| Crystal | Symmetry | Case | Functional | Remark | Result |
|---|---|---|---|---|---|
| pristine Cu₂O (111) facet | - | surface Cu atom (bonded to 2 H and O, and to C of the adsorbate; 0.6 Å below the adsorbate-free surface's top heavy atom) beside reacted AlMe2(OiPr) (split into C4H10AlO (on Cu and O) and CH3 (on O)), at a coverage of 0.81/nm² | r2SCAN ΔSCF on r2SCAN+rVV10 geometries | its lab check passed, but had no case like this; another termination may be more stable; the surface is metastable, as it has a lower form; includes a rearrangement of the slab; its calibration, in a metal, may not carry over; other products may be lower; less sure for a transition metal in a compound | Cu 2p3/2 core ionization energy (relative to the vacuum level of the surface with no adsorbate, calibrated using one experimental peak) 938.02 eV |
| alpha-quartz SiO2 | P3221 | Zr on Si's site next to a vacancy of Si, net spin 0 μB at charge 0 and 1 μB at charge -1 | r2SCAN | - | total mass-weighted distortion ΔQ (0/-1) 8.87 amu^½ Å; peak atomic displacement for the 0/-1 charge-state pair 1.28 Å |